DFT results

fluorinated monoclinic HfO2(-111), with 18.3 F per nm², ligand transfer F* + HCOOH → HCOO* + HF, which hands HCOO to a top Hf atom (originally bonded to 5 F and 3 O), 1.31 nm² cell
functional: r2SCAN+rVV10
remark: the saddle may be that of another motion; the starting site has a lower form; the surface is metastable, as it has a lower form
Bader charge of the reacting Hf atom at the transition state: 2.82 e
Bader charge of the reacting F atom at the transition state: -0.74 e
Bader charge of the reacting H atom at the transition state: 0.79 e

bare Ru(0001) slab, reaction HfCl4 → HfCl3* + Cl* at a full inhibitor layer of benzaldehyde (bound by benzaldehyde → C7H5O* + ½ H2; 2.5 per nm²), less one molecule per cell,, 1.57 nm² cell
functional: r2SCAN+rVV10
remark: an unconfirmed saddle; the inhibitors move aside, over an unknown barrier
Bader charge of the reacting Hf atom at the transition state: 2.18 e
Bader charge of the reacting Cl atom at the transition state: -0.60 e

bare W(110), reaction HfI4 → HfI3* + I* at a full inhibitor layer of trimethoxy(propyl)silane (bound by Si(nPr)(OMe)3 → SiC5H13O2* + CH2O* + ½ H2; 2.0 per nm²), less one molecule per cell,, 1.48 nm² cell
functional: r2SCAN+rVV10
remark: the reference layer relaxed to a lower form
Bader charge of the reacting Hf atom at the transition state: 1.71 e
Bader charge of the reacting I atom at the transition state: -0.47 e